DFT results

According to DFT-PBEsol, a lone Cu adatom on the W-alloyed Ru(0001) surface, with W in 25% of top-layer sites (remark: the same calculation in r2SCAN+rVV10 missed its lab check on metal adatoms; the added element's arrangement is assumed) has an E_b of the adatom relative to the free atom (negative = bound) of -3.733 eV.
At the DFT-PBEsol level, a Mo self-adatom on Mo(110) with 25 at.% Pd in the outermost layer (remark: the same calculation in r2SCAN+rVV10 missed its lab check on metal adatoms; the added element's arrangement is assumed) shows an E_b of the adatom relative to the free atom (negative = bound) of -5.927 eV.
At the DFT-PBEsol level, a single W adatom on Cu(100) with In in a quarter of its top layer (remark: the same calculation in r2SCAN+rVV10 missed its lab check on metal adatoms; the adatom is metastable, as it's lower once it enters or rearranges the surface; functionals disagree on its spin; the added element's arrangement is assumed) shows an E_b of the adatom relative to the free atom (negative = bound) of -4.082 eV.
At the DFT-PBEsol level, a single Cu adatom on W(110) under 3% of biaxial compression (remark: the same calculation in r2SCAN+rVV10 missed its lab check on metal adatoms) shows an E_b of the adatom relative to the free atom (negative = bound) of -3.810 eV.